Calculated properties

CsFeO2 (Fd-3m) by r2SCAN+U -> bulk modulus 82 GPa
TaOs (Pm-3m) by r²SCAN -> formation energy -0.26 eV per atom
Ga2Ag2Se3S (No. 5), zinc-for-silver substitution by a hydrogen-like model (on r2SCAN's band mass) (remark: a hydrogen-like estimate) -> position of the defect's donor level below E_CBM 0.02 eV, distance of the deepest charge transition level from the closer band edge 0.02 eV
Ca23NiHf4O32 (Cmmm) by r²SCAN -> volume 14.2 A^3/atom